First-principles data

Si(111), with one H on each top Si atom, 1.15 nm² cell | r²SCAN+rVV10 | highest occupied energy level of the slab with respect to vacuum -4.92 eV | E_LUMO − E_vac of the slab -3.63 eV
a-SiO₂ (4.1 Si-CH₃/nm²), etch step (*O)3Si(CH3) + HF(g) + H2O(g) → (*O)2SiF(CH3) + *OH + H2O(g) (HF breaking the Si-O back bond, with H2O as the proton's relay), Si site with initial Si-O bond lengths of 1.62, 1.64 and 1.67 Å and Si-C of 1.85 Å, cleavage of the 1.62 Å bond, 1.45 nm² surface cell | r²SCAN+rVV10 (remark: may include the release of crowding strain; one patch of a glass that a learned potential made; one site of one small amorphous model) | highest occupied orbital energy ε_HOMO of the slab relative to E_vac (post-step, any volatile product removed) -6.86 eV | lowest unoccupied energy level of the slab relative to vacuum after the reaction step and removal of any gaseous product -1.13 eV | dipole moment change Δμz per cell (z pointing out of the surface, after minus before the step, any volatile product removed) 0.04 e Å
a-Si₃N₄ with coverages of 4.3 nm⁻² for F and 4.3 nm⁻² for NH, etch step (*N)2SiF2 + HF(g) + HF(g) → (*N)SiF3 + *NH + HF(g) (HF breaking the Si-N back bond, with a second HF as the proton's relay; once the site has reacted with 1 HF), cleavage of the 1.72 Å bond of the Si initially coordinated by F at 1.58 and 1.58 Å and N at 1.72 and 1.74 Å, cell area 1.16 nm² | r²SCAN+rVV10 (remark: one patch of a glass that a learned potential made; one site of one small amorphous model; the surface is metastable, as it has a lower form) | position of the slab's highest filled level prior to reaction, with the vacuum level set to zero -6.28 eV | vacuum-aligned LUMO level of the starting slab -2.10 eV